First-principles data

| Compound | Space group | Case | Functional | Remark | E$_{surf}$ [J/m^2] |
|---|---|---|---|---|---|
| Y2ScZn | P4mm | (110) surface, 7.3 Å film | HISS | doubtful: it includes the strain energy of another functional's geometry | 1.10 |
| YbH2O2Cl | P21/m | (010) surface, 7.0 Å film | rev-vdW-DF2 | doubtful: it includes the strain energy of another functional's geometry | 0.71 |
| CaMgY$_2$ (110) | P4/mmm | 10.6 Å film | r²SCAN | - | 0.85 |
| Mg$_2$Cd$_3$S$_3$Te$_2$ (11$\bar{2}$0) | R3m | 8.5 Å film | SevenNet-l3i5 (machine-learned potential) | - | 0.25 |
| Co4Ni | Immm | (010) surface, 7.0 Å film | HSE | doubtful: it includes the strain energy of another functional's geometry | 1.81 |
| CuCoS$_2$ (11$\bar{2}$0) | R$\bar{3}$m | 8.3 Å film | MACE-MPA-0 (machine-learned potential) | - | 0.69 |
| Y$_2$Pt$_2$In$_3$ (001) | C2/m | 6.8 Å film | r²SCAN | - | 1.03 |
| Ti$_3$Te (111) | Pm$\bar{3}$m | 7.1 Å film | r2SCAN+SOC | - | 1.35 |